{"formula": "Fm-3m CdF2(110) on F-43m DyNiSb(110)", "xc": "r2SCAN+rVV10", "work of separation per unit area [J/m2]": 2.04, "smallest cross-interface atomic separation [Å]": 2.13, "interface dipole Δ [eV]": -0.07}
{"formula": "P-31m CaSb2O6(11-20) on R-3 CaSnF6(01-12)", "xc": "r2SCAN+rVV10", "work of separation per unit area [J/m2]": 0.94, "smallest cross-interface atomic separation [Å]": 2.06, "interface dipole Δ [eV]": 0.20}